Q: What does r2SCAN on r2SCAN+rVV10 geometries give for one Ne atom in amorphous sp²-bonded BN (at one cell's bottleneck, in a ring of 6 B and 6 N atoms, centred 1.88 Å from the nearest atom of the undisturbed glass, closest contact Ne to B 2.17 Å) (remark: not checked against measurements; the glass is a bond-switching model)?
A: The permeation activation energy EP (maximum along the most favorable pathway through the glass, measured from the free gas) is 3.08 eV.